Computed values

Task: estimate the DFT-LDA result for HfSiC2 (R3m, rhombohedral) (remark: doubtful).
Answer: reciprocal of the direction-averaged inverse hole effective mass 1.204 m0

Task: estimate the PBEsol+SOC result for hexagonal Li3P.
Answer: reciprocal of the direction-averaged inverse hole effective mass 0.749 m0

Task: estimate the AM05 result for antifluorite Li2S (-2.4% biaxial strain in the (111) plane).
Answer: reciprocal of the direction-averaged inverse hole effective mass 0.708 m0, ΔE vs. the undeformed cell 5.399 meV/atom and mean in-plane stress (negative in compression) -2.487 GPa

Q: What does GGA-PBEsol give for Nb2Fe2SbAs (P-4m2)?
A: The reciprocal of the direction-averaged inverse hole effective mass is 0.994 m0, the Hill shear modulus is 93.83 GPa, the polycrystalline Young's modulus (Hill) is 242.4 GPa, the highest zone-center phonon frequency of the computed cell is 354.3 1/cm, the ΔH_mix relative to NbFeSb (F-43m) and NbFeAs (F-43m) is 34.02 meV/atom and the νH is 0.292.

Q: What does GGA-PBEsol give for ordered Zn0.5Cd0.5Te (P-4m2, tetragonal)?
A: The reciprocal of the direction-averaged inverse hole effective mass is 0.156 m0, the Hill shear modulus is 18.07 GPa, the polycrystalline Young's modulus (Hill) is 47.89 GPa, the stiffness matrix element C11 is 74.08 GPa and the stiffness matrix element C12 is 24.45 GPa.

Task: estimate the DFT-LDA result for cubic perovskite CdCsF3 (+1% biaxial strain in the (001) plane) (remark: doubtful).
Answer: reciprocal of the direction-averaged inverse hole effective mass 0.956 m0

Q: What does GGA-PBE give for hexagonal Na3Sb (P63/mmc)?
A: The reciprocal of the direction-averaged inverse hole effective mass is 0.194 m0.

Q: What does DFT-LDA give for BiKS2 (R-3m, rhombohedral) (on the lattice of TlBiS2) (remark: doubtful)?
A: The reciprocal of the direction-averaged inverse hole effective mass is 1.648 m0.

Q: What does GGA-PBEsol give for CdAs2O6 (P-31m, trigonal) (remark: doubtful)?
A: The reciprocal of the direction-averaged inverse hole effective mass is 1.915 m0.

Q: What does GGA-PBEsol give for PtHfSi (F-43m, cubic)?
A: The reciprocal of the direction-averaged inverse hole effective mass is 0.435 m0, the Hill shear modulus is 70.70 GPa, the polycrystalline Young's modulus (Hill) is 186.9 GPa, the stiffness matrix element C11 is 245.2 GPa and the stiffness matrix element C12 is 139.0 GPa.

Q: What does GGA-PBE give for B3N2P (I-4m2, tetragonal) (remark: doubtful)?
A: The reciprocal of the direction-averaged inverse hole effective mass is 0.281 m0.

Task: estimate the PBE+D3 result for BN (F-43m) (+3% biaxial strain in the (110) plane).
Answer: reciprocal of the direction-averaged inverse hole effective mass 0.550 m0, ΔE vs. the undeformed cell 31.01 meV/atom and mean in-plane stress (negative in compression) 26.91 GPa

Task: estimate the GGA-PBEsol result for LaKO2 (R-3m, rhombohedral) (remark: doubtful).
Answer: reciprocal of the direction-averaged inverse hole effective mass 1.469 m0

Q: What does PBE+D3 give for zinc blende AlP (-1% biaxial strain in the (001) plane)?
A: The reciprocal of the direction-averaged inverse hole effective mass is 0.354 m0, the ΔE vs. the undeformed cell is 1.660 meV/atom and the mean in-plane stress (negative in compression) is -1.306 GPa.

Q: What does GGA-PBEsol give for HgMg2S3 (P3m1)?
A: The reciprocal of the direction-averaged inverse hole effective mass is 0.365 m0, the Hill shear modulus is 16.92 GPa, the polycrystalline Young's modulus (Hill) is 46.30 GPa, the stiffness matrix element C11 is 88.33 GPa and the stiffness matrix element C12 is 48.38 GPa.

Task: estimate the GGA-PBEsol result for marcasite FeS2 (Pnnm) (at 10 GPa).
Answer: reciprocal of the direction-averaged inverse hole effective mass 0.649 m0

Q: What does GGA-PBE give for hexagonal Li3Sb (P63/mmc)?
A: The reciprocal of the direction-averaged inverse hole effective mass is 0.433 m0.

Q: What does WC give for zircon-type HfSiO4 (at 12 GPa) (remark: doubtful)?
A: The reciprocal of the direction-averaged inverse hole effective mass is 2.086 m0.

Q: What does GGA-PBEsol give for normal spinel Ga2MgO4 (remark: doubtful)?
A: The reciprocal of the direction-averaged inverse hole effective mass is 1.399 m0.

Task: estimate the TASK result for ZnCa2As2 (I4/mmm, tetragonal).
Answer: reciprocal of the direction-averaged inverse hole effective mass 0.411 m0

Q: What does vdW-DF-cx give for Li4HI3 (Pm-3m, cubic)?
A: The reciprocal of the direction-averaged inverse hole effective mass is 1.323 m0, the Hill shear modulus is 16.37 GPa, the polycrystalline Young's modulus (Hill) is 39.50 GPa, the highest zone-center phonon frequency of the computed cell is 354.1 1/cm, the νH is 0.207 and the longitudinal acoustic velocity (polycrystalline average) is 3.574 km s⁻¹.

Task: estimate the GGA-PBEsol result for AgScSe2 (P-3m1, trigonal) (-0.75% biaxial strain in the (0001) plane).
Answer: reciprocal of the direction-averaged inverse hole effective mass 0.232 m0, ΔE vs. the undeformed cell 0.918 meV/atom and mean in-plane stress (negative in compression) -0.901 GPa

Task: estimate the GGA-PBEsol result for rock-salt BaS (Fm-3m).
Answer: reciprocal of the direction-averaged inverse hole effective mass 0.545 m0, Hill shear modulus 26.07 GPa, polycrystalline Young's modulus (Hill) 65.94 GPa, stiffness matrix element C11 104.8 GPa and stiffness matrix element C12 17.61 GPa

Q: What does DFT-LDA give for Zn3MgNa4As4 (I-42m, tetragonal)?
A: The reciprocal of the direction-averaged inverse hole effective mass is 0.148 m0, the Hill shear modulus is 25.13 GPa, the polycrystalline Young's modulus (Hill) is 63.47 GPa, the highest zone-center phonon frequency of the computed cell is 302.2 1/cm, the ΔH_mix relative to NaMgAs (P4/nmm) and NaZnAs (P4/nmm) is -1.500 meV/atom and the νH is 0.263.

Q: What does GLLB-SC give for CdBeSSe (P3m1, trigonal) (-2.25% biaxial strain in the (0001) plane)?
A: The reciprocal of the direction-averaged inverse hole effective mass is 0.436 m0.

Task: estimate the GGA-PBE result for c-BAs.
Answer: reciprocal of the direction-averaged inverse hole effective mass 0.235 m0

Q: What does revTPSS give for HgZnS2 (P63mc)?
A: The reciprocal of the direction-averaged inverse hole effective mass is 0.228 m0.

Q: What does DFT-LDA give for Ga3BP4 (P-43m, cubic)?
A: The reciprocal of the direction-averaged inverse hole effective mass is 0.321 m0.

Task: estimate the GGA-PBEsol result for antifluorite Li2Se (+0.5% biaxial strain in the (001) plane).
Answer: reciprocal of the direction-averaged inverse hole effective mass 0.561 m0, Hill shear modulus 26.60 GPa, polycrystalline Young's modulus (Hill) 63.37 GPa, ΔE vs. the undeformed cell 0.195 meV/atom and mean in-plane stress (negative in compression) 0.384 GPa

Q: What does r²SCAN give for MgGeN2 (P3m1, trigonal) (+3% biaxial strain in the (0001) plane, other dimensions held) (remark: doubtful: the gap is so narrow that the bands may be inverted)?
A: The reciprocal of the direction-averaged inverse hole effective mass is 0.312 m0.

Q: What does GGA-PBE give for cubic CdTe (+2.4% biaxial strain in the (001) plane, other dimensions held)?
A: The reciprocal of the direction-averaged inverse hole effective mass is 0.105 m0, the ΔE vs. the undeformed cell is 9.447 meV/atom and the mean in-plane stress (negative in compression) is 1.639 GPa.
As measured, unstrained CdTe (F-43m) has a hole mass of 0.72 m_e.

Q: What does AM05 give for Mg2GeO4 (Fd-3m, cubic) (+2.25% biaxial strain in the (001) plane, other dimensions held) (remark: doubtful)?
A: The reciprocal of the direction-averaged inverse hole effective mass is 0.898 m0.